First-principles data

When tetragonal MgGa3 [I4/mmm] is calculated with HSE06, the theoretical energy gap is 0.00 eV.